HSE06 predicts that Ni2GeSe3 (Imm2, no. 44) has a sizes of the largest moments within atomic spheres (Ni) of 0.91 μB.